First-principles data

When Au2P3TeI2 (space group Pm) is calculated with PBEsol (remark: doubtful: the cell and its end members may not have kept one structure), the AuTe2I–AuP2I mixing energy (Pmma endmembers as reference) is 24.92 meV atom⁻¹.